DFT results

Fe5Ir (space group P4/mmm), (101) surface, 8.0 Å film by HSE -> vacuum work function 3.92 eV
NbSeTe (space group R3m), sheet, 3 layers by r²SCAN+SOC (remark: doubtful) -> vacuum work function 5.43 eV
orthorhombic TaPt intermetallic (space group Pmma, no. 51), (0 0 1) slab, film thickness 19.9 Å by r²SCAN -> vacuum work function 4.05 eV
Ga2AsSb (space group P21), (100) surface, 11.4 Å film by HISS+SOC -> vacuum work function 4.66 eV
orthorhombic Ta2Rh3 intermetallic (space group Fdd2, no. 43), (1 0 0) slab, film thickness 9.4 Å by HSE -> vacuum work function 4.74 eV
barium silver nitride Ba4Ag2N, slab cut parallel to the (010) plane, film thickness ~12 Å, plane indexed on the ordered lattice by HISS -> vacuum work function 2.13 eV
tetragonal NbV4Fe5 intermetallic (space group P4/mmm, no. 123), (1 1 0) slab, film thickness 7.9 Å by r²SCAN (remark: doubtful) -> vacuum work function 4.47 eV
orthorhombic ZrPdSn intermetallic (space group Pnma, no. 62), (0 1 0) slab, film thickness 4.5 Å by r²SCAN -> vacuum work function 4.45 eV
tetragonal Y5PdAl4 intermetallic (space group P4/mmm, no. 123), (1 1 0) slab, film thickness 5.0 Å by r²SCAN+SOC -> vacuum work function 3.02 eV
CaPdBi intermetallic, slab cut parallel to the (100) plane, ~11 Å thick, indexed on the ordered crystal's axes, outermost Bi replaced by In by DFT-LDA -> vacuum work function 3.69 eV
hexagonal strontium platinum arsenide SrPtAs (space group P-6m2, no. 187), (11-20) slab, film thickness 8.5 Å by HSE -> vacuum work function 3.63 eV
As1 S2 Sb2, neutral antimony vacancy defect (3-fold site) in a sheet, supercell size: 30 atoms by GGA-PBEsol (remark: doubtful) -> vacuum work function 4.31 eV
Sc5GeS4 (space group I4/m), (100) surface, 8.2 Å film by r²SCAN -> vacuum work function 3.03 eV
tetragonal Pt2Sn intermetallic (space group I4/mmm, no. 139), (1 0 0) slab, film thickness 5.9 Å by HSEsol -> vacuum work function 5.04 eV
NiCu2Al3 (space group P4/mmm), (101) surface, 11.2 Å film by r²SCAN+rVV10 -> vacuum work function 4.34 eV
monoclinic hafnium molybdenum tin selenide HfMoSn3Se10 (space group Cm, no. 8), 2D form, 2L by TM -> vacuum work function 5.52 eV